- O vacancy with added 2 H near the interface of amorphous Al2O3 on ZnO(11-20), 0.5 Å into the ZnO from interface 1: HISS (remark: one site in one model; one charge is only metastable; the same calculation in HSE06 missed its lab check) E(+2/+1) − E$_{V}$, with E$_{V}$ of ZnO 5.84 eV, E(+2/0) − E$_{V}$, with E$_{V}$ of ZnO 3.66 eV